Simulation summary

r2SCAN run on LaYCu2In6 (Amm2) finished: mean Y–neighbor distance (16 nearest neighbors) = 3.535 Å